DFT results

CoCdF5 (Immm), spins ferromagnetic | N12 (remark: doubtful) | volume 13.9 Å³/atom